Simulation summary

| Crystal | Symmetry | Case | lab value | Method | Remark | Result |
|---|---|---|---|---|---|---|
| Co2Ni3Si10 | I4/mmm, no. 139 | - | - | PET-OMat-S (machine-learned potential) | - | lowest optical phonon at the zone centre (negative if imaginary) 85.15 cm⁻¹ |
| rock-salt NaBr | Fm-3m | +4.5% biaxial strain in the (001) plane | - | PBEsol | - | lowest optical phonon at the zone centre (negative if imaginary) 86.37 cm⁻¹ |
| NiAs-type NiTe | P63/mmc | -3% uniaxial strain along [0001], other dimensions held | - | PBEsol | - | lowest optical phonon at the zone centre (negative if imaginary) 98.98 cm⁻¹ |
| GaAlPSb | P3m1 | - | - | LDA | - | lowest optical phonon at the zone centre (negative if imaginary) 60.22 cm⁻¹ |
| WTiC2 | P3m1 | - | - | PET-OMat-S (machine-learned potential) | - | lowest optical phonon at the zone centre (negative if imaginary) 57.08 cm⁻¹ |
| AsB3NP | P3m1, no. 156 | - | - | PET-MAD-S 1.6 (machine-learned potential) | - | lowest optical phonon at the zone centre (negative if imaginary) 161.2 cm⁻¹ |
| BGaNSb | P-6m2, no. 187 | - | - | PBE+D3(BJ) | - | lowest optical phonon at the zone centre (negative if imaginary) -219.6 cm⁻¹ |
| Cs2NaLaF6 | Fm-3m | - | - | PBE | doubtful | lowest optical phonon at the zone centre (negative if imaginary) 13.52 cm⁻¹ |
| scandium monophosphide | P63/mmc, no. 194 | - | - | MACE-MPA-0 (machine-learned potential) | - | lowest optical phonon at the zone centre (negative if imaginary) 116.8 cm⁻¹ |
| tungstia | Cmcm, no. 63 | - | - | PBE | - | lowest optical phonon at the zone centre (negative if imaginary) 70.99 cm⁻¹ |
| CdIMgP | P3m1, no. 156 | -0.5% (0001) biaxial strain | - | LDA | - | lowest optical phonon at the zone centre (negative if imaginary) 30.39 cm⁻¹ |
| SrCl2 | Pnnm | on the lattice of CaCl2 | - | LDA | - | lowest optical phonon at the zone centre (negative if imaginary) -49.75 cm⁻¹ |
| AgTh2 | I4/mcm, no. 140 | lattice parameters set to Th2In values | - | SevenNet-l3i5 (machine-learned potential) | - | lowest optical phonon at the zone centre (negative if imaginary) 30.02 cm⁻¹ |
| BC2V | P63mc, no. 186 | - | - | PET-OMat-S (machine-learned potential) | - | lowest optical phonon at the zone centre (negative if imaginary) -86.25 cm⁻¹ |
| AlN2W | Pmm2, no. 25 | - | - | PET-OMat-S (machine-learned potential) | - | lowest optical phonon at the zone centre (negative if imaginary) 137.5 cm⁻¹ |
| Co2IN | P3m1, no. 156 | - | - | PET-OMat-S (machine-learned potential) | - | lowest optical phonon at the zone centre (negative if imaginary) 95.07 cm⁻¹ |
| ordered Sc0.5In0.5N | P4/mmm, no. 123 | -0.5% [110] uniaxial strain | - | LDA | - | lowest optical phonon at the zone centre (negative if imaginary) 148.0 cm⁻¹ |
| Hf2SSe5Zr | P3m1, no. 156 | (0001)-plane biaxial strain: +1.6%, cell clamped out of plane | - | MACE-MPA-0+D3(BJ) (machine-learned potential) | - | lowest optical phonon at the zone centre (negative if imaginary) 16.33 cm⁻¹ |
| F4In2Zn | I4/mmm, no. 139 | - | - | PET-OMat-S (machine-learned potential) | - | lowest optical phonon at the zone centre (negative if imaginary) -63.20 cm⁻¹ |
| ordered PbS0.5Se0.5 | P2/m, no. 10 | (010)-plane biaxial strain: +2%, cell clamped out of plane | - | PBEsol | - | lowest optical phonon at the zone centre (negative if imaginary) -30.28 cm⁻¹ |
| HfSSe | - | 2D sheet, biaxial strain ε_∥ = +0.75% | - | LDA | - | lowest optical phonon at the zone centre (negative if imaginary) 108.8 cm⁻¹ |
| AlAs2B | P-3m1, no. 164 | - | - | optB88-vdW | - | lowest optical phonon at the zone centre (negative if imaginary) -253.4 cm⁻¹ |
| α-quartz SiO2 | P3221 | +1% biaxial strain in the (0001) plane | - | PBEsol | - | lowest optical phonon at the zone centre (negative if imaginary) 115.2 cm⁻¹ |
| N5Nb2Ti3 | Immm, no. 71 | - | - | PET-OMat-S (machine-learned potential) | - | lowest optical phonon at the zone centre (negative if imaginary) 46.16 cm⁻¹ |
| aluminum orthoniobate | Pnc2, no. 30 | (100)-plane biaxial strain: -2.25%, cell clamped out of plane | - | MACE-MPA-0 (machine-learned potential) | - | lowest optical phonon at the zone centre (negative if imaginary) 138.2 cm⁻¹ |
| hexagonal rhenium diboride | P63/mmc, no. 194 | +2% [1-100] uniaxial strain | - | r²SCAN | - | lowest optical phonon at the zone centre (negative if imaginary) 149.2 cm⁻¹ |
| Lu | P63/mmc | - | - | PET-OMat-S (machine-learned potential) | - | lowest optical phonon at the zone centre (negative if imaginary) 65.59 cm⁻¹ |
| Al3Ir2Mn3 | P-6m2, no. 187 | - | - | SevenNet-0 (machine-learned potential) | - | lowest optical phonon at the zone centre (negative if imaginary) -82.18 cm⁻¹ |
| rutile-type zirconium(IV) oxide | - | -1% (001) biaxial strain | unstrained ZrO2 (baddeleyite, P21/c): size of the birefringence = 0.07 (single crystal, at 589 nm); unstrained ZrO2 (phase not stated): electronic permittivity = 4.84, refractive index = 2.2 (mean index) | PBEsol | - | lowest optical phonon at the zone centre (negative if imaginary) 93.76 cm⁻¹; mean electronic relative permittivity 5.168; long-wavelength refractive index (mean over directions) 2.273; birefringence (extraordinary less ordinary index) 0.137 |
| MnB2 | P6/mmm | - | - | PBE | not the ground state | lowest optical phonon at the zone centre (negative if imaginary) 375.4 cm⁻¹ |
| Fe2Th | Fd-3m, no. 227 | - | - | PBEsol | - | lowest optical phonon at the zone centre (negative if imaginary) 110.0 cm⁻¹ |
| In3Te4 | Fd-3m, no. 227 | - | - | LDA | - | lowest optical phonon at the zone centre (negative if imaginary) 16.89 cm⁻¹ |